DFT results

| Crystal | Case | Theory | Remark | ¹⁷O A_iso [MHz] | Electron–nuclear dipolar coupling constant T for ¹⁷O (A∥ = A_iso + 2T) [MHz] | CQ(¹⁷O) [MHz] | Voronoi atomic spin population ρ [electrons] |
|---|---|---|---|---|---|---|---|
| baddeleyite-type HfO2 | defect pair of substitutional lutetium on the hafnium site and substitutional silicon on the hafnium site (LuHf–SiHf), charge 0, spin 1/2, about C1 symmetry, nucleus: O with 3 Hf at 2.11 to 2.16 Å and 1 O at 2.12 Å, with the most spin | DD-PBE0 on HSE06 geometries | a lower, rearranged state exists | -72.7 | -79.4 | -6.73 | 0.482 |